Computed values

1. Cu adatom at a close-packed step on Cu(100) with Sb at alternate step-edge sites: RPBE (remark: the same calculation in r2SCAN+rVV10 missed its lab check on barriers; the adatom is metastable, as it's lower once it enters or rearranges the surface; it may sink or react before it hops; the added element's arrangement is assumed) hopping barrier on the upper terrace 0.501 eV, hopping barrier along the step's foot 0.349 eV, barrier for descending the step by a hop, from its upper edge 0.700 eV, Ehrlich-Schwoebel barrier by a hop (descent saddle less terrace saddle) 0.441 eV, barrier for descending the step by exchange, from its upper edge 0.085 eV, Ehrlich-Schwoebel barrier by exchange (descent saddle less terrace saddle) -0.173 eV